crystal & system & theory & remark & result \\
\hline
AlMe3 adsorbed on Si0.5Ge0.5(100)-(2×1), with one Cl on each dimer atom & coverage 0.82 per nm², intact & RPBE-D3//r2SCAN+rVV10 & not checked against measurements; one random arrangement of the alloy; at best metastable, as a reacted form is lower in r2SCAN+rVV10 & adsorption energy relative to half a TMA dimer in the gas phase 0.09 eV \\
AlMe3 adsorbed on hydroxylated monoclinic HfO2(-111), with 2.3 terminal OH, 2.3 bridging OH and 2.3 H2O per nm² & coverage 0.76 per nm², intact & ωB97M-V//r2SCAN+rVV10 & not checked against measurements; a bond of the surface opens & adsorption energy relative to half a TMA dimer in the gas phase -1.15 eV \\
AlMe3 adsorbed on bare Ru(10-10) & coverage 1.09 per nm², intact & vdW-DF2 & the same calculation in r2SCAN+rVV10 missed its lab check; partly dissociated, with a bond stretched by over 18%; at best metastable, as a reacted form is lower in r2SCAN+rVV10 & adsorption energy relative to half a TMA dimer in the gas phase -1.15 eV \\
clean GaN(0001)-2×2 with Ga adatoms & reaction InCH3(g) → InCH3* (adsorption of a growth species), 1.05 nm² cell & rev-vdW-DF2//r2SCAN+rVV10 & not checked against measurements & adsorption energy E(surface + adsorbate) − E(surface) − E(free adsorbate) -2.19 eV \\
AlCl3 adsorbed on bare AlN(10-10) & coverage 1.08 per nm², intact & rev-vdW-DF2//r2SCAN+rVV10 & not checked against measurements; at best metastable, as a reacted form is lower in r2SCAN+rVV10 & adsorption energy relative to ½ Al$_2$Cl$_6$ -3.34 eV \\
AlCl3 precursor or gas species adsorbed on hydroxylated anatase TiO2(001), terminal OH site density 4.7/nm² & molecular adsorbate, areal density 0.78 nm⁻² & RPBE-D3//r2SCAN+rVV10 & not checked against measurements; the real surface's reconstruction is left out & adsorption energy relative to ½ Al$_2$Cl$_6$ -1.40 eV \\
AlMe3 adsorbed on α-cristobalite SiO2(101) with 4.9 NH2 per nm² & molecular adsorption, coverage 0.61 nm⁻² & RPBE-D3//r2SCAN+rVV10 & not checked against measurements; the surface is metastable, as it has a lower form & adsorption energy relative to half a TMA dimer in the gas phase -0.97 eV \\
one H2O molecule on free-standing monolayer 1H-MoS2 with one Mo vacancy & - & rev-vdW-DF2 on r2SCAN+rVV10 geometries & r2SCAN+rVV10 missed its lab check on the few such cases measured & physisorption binding energy E$_b$ (negative for a bound state) -0.171 eV \\
AlCl3 + bare diamond(100)-(2×1) symmetric-dimer system & molecular adsorbate, areal density 0.99 nm⁻² & rev-vdW-DF2//r2SCAN+rVV10 & the same calculation in r2SCAN+rVV10 missed its lab check; partly dissociated, with a bond stretched by over 18% & adsorption energy relative to ½ Al$_2$Cl$_6$ -1.51 eV \\
B* on Al-terminated Al$_3$Ta(110) & boron coverage of 1.4 nm⁻², most stable position & BEEF-vdW on rescaled rev-vdW-DF2 geometries & the same calculation in rev-vdW-DF2 missed its lab check on pure metals & reaction energy ΔE of BH$_3$(g) → B(ads) + 3/2 H$_2$(g) (ΔE < 0 exothermic) 0.76 eV \\
fluorine atom adsorbed on the (111) surface of platinum & fluorine coverage of 2.1 nm⁻², most stable position & BEEF-vdW on rescaled rev-vdW-DF2 geometries & the same calculation in rev-vdW-DF2 missed its lab check on pure metals & adsorption energy (F taken from gaseous HF minus ½ H2, negative if exothermic) 0.70 eV \\
AlCl3 on TiN(111) covered by a full layer of O at the positions the next N atoms would take & molecular adsorbate, areal density 1.08 nm⁻² & rev-vdW-DF2 & not checked against measurements; an idealized termination; a bond of the surface opens & adsorption energy relative to ½ Al$_2$Cl$_6$ -0.69 eV \\
hydrogen atom adsorbed on the (100) surface of copper & hydrogen coverage of 1.7 nm⁻², most stable position & BEEF-vdW on rescaled rev-vdW-DF2 geometries & the same calculation in rev-vdW-DF2 missed its lab check on pure metals & ΔE$_{ads}$ for ½ H$_2$(g) + * → H* (negative if exothermic) 0.13 eV \\
one Ne atom on free-standing graphene with a divacancy whose 4 rim atoms are replaced by O & - & rev-vdW-DF2 on r2SCAN+rVV10 geometries & r2SCAN+rVV10 missed its lab check on the few such cases measured & physisorption binding energy E$_b$ (negative for a bound state) -0.045 eV \\
boron atom adsorbed on the (111) surface of rhodium & boron coverage of 1.8 nm⁻², most stable position & RPBE on rescaled rev-vdW-DF2 geometries & the same calculation in rev-vdW-DF2 missed its lab check on pure metals & reaction energy ΔE of BH$_3$(g) → B(ads) + 3/2 H$_2$(g) (ΔE < 0 exothermic) -1.05 eV \\
H* on Al-terminated RuAl(100) & hydrogen coverage of 1.4 nm⁻², most stable position & RPBE on rescaled rev-vdW-DF2 geometries & the same calculation in rev-vdW-DF2 missed its lab check on pure metals & ΔE$_{ads}$ for ½ H$_2$(g) + * → H* (negative if exothermic) -0.16 eV \\